Simulation summary

According to r²SCAN+D3(BJ), Hf2Mo2S3Te5 (Pm) has a mean first-shell distance at the Hf site of 2.700 Å.
According to PBE, Hf4N4SO (Cm) has a mean first-shell distance at the Hf site of 2.033 Å.